Simulation summary

DFT (PBEsol) predicts that monoclinic ordered Cd₀.₅Zn₀.₅Sn₀.₅Ge₀.₅S₂ [Pm] has a transverse speed of sound in a polycrystal of 1.710 km/s and an elastic Debye temperature of 202.1 K.